palladium copper germanide Pd₆Cu₂Ge (P6̄2m), (101̄0) facet, 18.8 Å film by HSE -> calculated energy gap 0.00 eV
vanadium titanium oxide V₂TiO₅ (Cmcm) by HISS -> calculated energy gap 3.04 eV